Calculated properties

When the B–As complex (B<sub>Si</sub>–As<sub>Si</sub>) in α-quartz silica (P3<sub>2</sub>21, No. 154) (charge -1, spin 1/2, about C1 symmetry, nucleus: O with 1 B at 1.49 Å and 1 As at 1.77 Å, 1.77 Å from the atom with the most spin) is calculated with r2SCAN on HSE06 geometries (remark: this charge is never the stable one), the quadrupole coupling eQVzz/h of ¹⁷O is -7.29 MHz and the net spin on the atom (in its Voronoi cell) is 0.278 electrons. We ran r2SCAN on HSE06 geometries on the vacancy–vacancy complex (V<sub>O</sub>–V<sub>O</sub>) in monoclinic hafnium oxide (P2<sub>1</sub>/c, No. 14) (charge +1, spin 1/2, on the O site with 4 Hf at a mean 2.20 Å and the O site with 3 Hf at a mean 2.08 Å, about C1 symmetry, nucleus: O with 4 Hf at 2.16 to 2.27 Å, 6.05 Å from the atom with the most spin) and found that its quadrupole coupling eQVzz/h of ¹⁷O is -0.95 MHz and its net spin on the atom (in its Voronoi cell) is 0.008 electrons. When a vacancy of Al in theta-Al2O3 (C2/m) (charge -1, spin 1, on the Al site with 4 O at a mean 1.77 Å, about C2h symmetry, nucleus: O with 4 Al at 1.80 to 2.05 Å, 2.62 Å from the atom with the most spin, mean of 4 alike) is calculated with r2SCAN on HSE06 geometries, the quadrupole coupling eQVzz/h of ¹⁷O is -0.91 MHz and the net spin on the atom (in its Voronoi cell) is 0.035 electrons.